DFT results

| crystal | symmetry | system | method | remark | result |
|---|---|---|---|---|---|
| IrBiSe | P213 | -1.6% uniaxial strain along [111] | GLLB-SC | - | mean electron mass 0.24 electron masses |
| C$_{12}$H$_8$N$_2$O$_4$ | No. 2 | under 4 GPa | PBEsol+D3(BJ) | - | calculated smallest direct gap 2.102 eV |
| ScAgV2O7 | C2 | -0.8% uniaxial strain along [100] | HSE06 | - | volume 13.8 Å³ per atom |
| CPb$_3$ | No. 59 | - | HSE06 | - | density of states within about 0.2 eV of the Fermi level 0.383 states/eV per atom |
| C$_3$H$_5$Cl$_5$NNb | No. 33 | - | HSE06+D3(BJ) | - | calculated band gap 3.67 eV |
| Mg$_3$Y$_2$CuAu | No. 5 | Amm2 atomic arrangement | HSE06 | - | density of states within about 0.4 eV of the Fermi level 0.504 states/eV per atom |
| TaRu4NiAl2 | R-3m | - | SevenNet-l3i5 (machine-learned potential) | - | bulk modulus 225 GPa |
| Hg4SrAs2 | R-3m | - | PET-MAD-S 1.6 (machine-learned potential) | - | energy of formation -0.17 eV per atom |
| C14H10 | P21 | at 3 GPa | rVV10 | doubtful: the cell isn't fully relaxed | mean electron mass 1.81 electron masses |
| Hf$_6$ScGaN | No. 156 | - | r2SCAN | - | density 11.40 g/cm³; mean distance to the nearest neighbour 2.423 Å; lattice constant a 6.318 Å; lattice constant c 5.052 Å; mean distance from the Sc site to its 12 nearest neighbours 3.138 Å |
| V$_5$Ir$_4$Pd | No. 123 | - | optPBE-vdW | - | energy of formation -0.46 eV per atom |
| CoNi$_7$ | No. 225 | - | TASK | - | net moment 0.90 μB per atom |